First-principles data

| compound | symmetry | system | theory | remark | result |
|---|---|---|---|---|---|
| monoclinic gallium oxide | - | Si_{Ga}-Mg_{Ga} complex, charge +1, spin 1/2, on the Ga site with 4 O at a mean 1.84 Å and the Ga site with 6 O at a mean 2.00 Å, about C1 symmetry, nucleus: Mg with 6 O at 2.00 to 2.14 Å, part of the defect, 2.14 Å from the atom with the most spin | HSE06 hybrid DFT | the sign means little, as η is near 1 | quadrupole coupling eQVzz/h of ²⁵Mg 4.81 MHz; field-gradient asymmetry η 0.96 |
| adsorbate-free Ag(111) | - | band of the rock of CH3 bonded to Si (mixed with the antisymmetric Si-C stretch of CH3 bonded to Si; the 2nd highest in wavenumber of 3 such; 2 modes per cell) at the reacting site after the step SiMe3(NMe2) → SiMe3* + NMe2*, simulation cell of 1.2 nm² | rev-vdW-DF2 | such values missed their lab check in r2SCAN+rVV10; the product may have lower forms | harmonic wavenumber (intensity-weighted mean) 713 cm-1 |
| AlGa7As8 | #216 | Ti_{Al}, chemically ordered alloy, elemental reservoirs (Δμi = 0 for all species) | r²SCAN with HSE06 band edges | not checked against measurements | formation energy with Fermi level in mid gap 0.82 eV; most stable charge with Fermi level in mid gap 0.00 e |
| monoclinic zirconia | #14 | Cl_{O}-Ca_{Zr} complex, charge -2, spin 1/2, on the O site with 3 Zr at a mean 2.09 Å, about C1 symmetry, nucleus: O with 4 Zr at 2.16 to 2.29 Å, 3.75 Å from the atom with the most spin | r²SCAN on HSE06 geometries | - | quadrupole coupling eQVzz/h of ¹⁷O -0.43 MHz; net spin on the atom (in its Voronoi cell) 0.024 electrons |